Simulation summary

With DFT-LDA, we obtain for cubic CsHgCl3 (Pm-3m) a bulk modulus of 42 GPa.